Compound & Symmetry & System & Functional & Remark & Result \\
\hline
ordered Zr₀.₂₅Ti₀.₇₅Si & Cm, monoclinic & - & HSE06 & - & density of states within about 0.2 eV of the Fermi level 0.241 states/eV per atom \\
Co₃TlAl₂ & P4/mmm, tetragonal & - & PBEsol & - & density of states within about 0.2 eV of the Fermi level 0.509 states/eV per atom; shear modulus (Hill average) 84.77 GPa; Young's modulus (Hill average) 217.8 GPa; elastic constant C11 286.6 GPa; elastic constant C12 106.0 GPa; elastic constant C13 122.7 GPa \\
Hf₃TiN & Pm3̄m, cubic & - & r2SCAN+SOC & - & density of states within about 0.2 eV of the Fermi level 0.882 states/eV per atom \\
ZrTe2 & P63mc & on the lattice of TiTe2 & rMS-RPBEl & - & density of states within about 0.2 eV of the Fermi level 0.371 states/eV per atom \\
InAl₂PBi₂ & P3m1, trigonal & lattice parameters set to InAl₂PSb₂ values & HSE06 & - & density of states within about 0.2 eV of the Fermi level 0.049 states/eV per atom \\
NiCu2Sn2 & P-6m2 & - & r2SCAN & - & density of states within about 0.2 eV of the Fermi level 0.241 states/eV per atom \\
VSiO2 & R-3m & - & r2SCAN & - & density of states within about 0.2 eV of the Fermi level 0.615 states/eV per atom; mean Fermi velocity 3.881 10⁵ m/s \\
ordered CuSn₀.₅Si₀.₅P₂ & I4̄, tetragonal & - & WC & - & density of states within about 0.2 eV of the Fermi level 0.490 states/eV per atom \\
RuCu & P4/mmm & - & rSCAN & - & density of states within about 0.2 eV of the Fermi level 1.264 states/eV per atom; mean Fermi velocity 4.003 10⁵ m/s \\
PrNiB₂ & Amm2, orthorhombic & - & r2SCAN & not the ground state & density of states within about 0.2 eV of the Fermi level 0.573 states/eV per atom; mean Fermi velocity 2.440 10⁵ m/s; spin polarisation near the Fermi level 29.92 %; largest spin moment on one atom 1.915 μB \\
Ti₂MoAlN₂ & Imm2, orthorhombic & at a pressure of 16 GPa & LDA & - & density of states within about 0.2 eV of the Fermi level 0.595 states/eV per atom \\
B2 VRu & Pm3̄m, cubic & (111) in-plane biaxial strain of -1% & r2SCAN & - & density of states within about 0.2 eV of the Fermi level 1.504 states/eV per atom; mean Fermi velocity 3.204 10⁵ m/s; energy relative to the unstrained cell 3.361 meV/atom; mean in-plane stress, positive in tension -4.180 GPa \\
YCrSi & P4/nmm & - & LDA & not the ground state; doubtful & density of states within about 0.2 eV of the Fermi level 1.239 states/eV per atom \\
TaNbCu3Al3 & P4mm & +3% biaxial strain in the (001) plane & HSE06 & - & density of states within about 0.2 eV of the Fermi level 0.381 states/eV per atom; energy relative to the unstrained cell 17.23 meV/atom; mean in-plane stress, positive in tension 5.604 GPa \\
ZrNbSe₄ & P2/m, monoclinic & - & HSE06+D3(BJ) & - & density of states within about 0.2 eV of the Fermi level 0.328 states/eV per atom \\
TaW₂Mo & F4̄3m, cubic & - & LDA & - & density of states within about 0.2 eV of the Fermi level 0.415 states/eV per atom; mean Fermi velocity 7.887 10⁵ m/s; shear modulus (Hill average) 132.2 GPa; Young's modulus (Hill average) 345.4 GPa; elastic constant C11 510.8 GPa; elastic constant C12 189.6 GPa \\
InGa₃AsBi₃ & R3m, rhombohedral & lattice parameters set to InGa₃AsSb₃ values & PBEsol & - & density of states within about 0.2 eV of the Fermi level 0.114 states/eV per atom \\
LuZrPSe & R3m, rhombohedral & - & SCAN+rVV10 & - & density of states within about 0.2 eV of the Fermi level 0.271 states/eV per atom; mean Fermi velocity 3.476 10⁵ m/s \\
Mg₂PtPd & I4/mmm, tetragonal & - & SCAN+rVV10 & - & density of states within about 0.2 eV of the Fermi level 0.210 states/eV per atom; mean Fermi velocity 10.80 10⁵ m/s \\
IrAuCu₂ & R3m, rhombohedral & lattice parameters set to NiAuCu₂ values & HSE06 & - & density of states within about 0.2 eV of the Fermi level 0.460 states/eV per atom; mean Fermi velocity 5.926 10⁵ m/s \\
ScHf₃Zr₂ & P6̄2m, hexagonal & - & rev-vdW-DF2 & - & density of states within about 0.2 eV of the Fermi level 0.677 states/eV per atom \\
Sr₂CdCu & R3m, rhombohedral & - & r2SCAN & - & density of states within about 0.2 eV of the Fermi level 0.704 states/eV per atom; mean Fermi velocity 5.029 10⁵ m/s; Drude plasma energy (mean over directions) 4.366 eV; Drude plasma energy (in the basal plane) 4.451 eV; Drude plasma energy (along c) 4.189 eV; resistivity times mean free path, ρλ (mean over directions) 16.65 10⁻¹⁶ Ω m² \\
Y₂CuAl₃ & Cm, monoclinic & - & HSE12s & - & density of states within about 0.2 eV of the Fermi level 0.561 states/eV per atom \\
FeMn3B2 & Fmm2 & -1% biaxial strain in the (001) plane & r2SCAN & - & density of states within about 0.2 eV of the Fermi level 0.825 states/eV per atom; energy relative to the unstrained cell 2.320 meV/atom; mean in-plane stress, positive in tension -4.912 GPa \\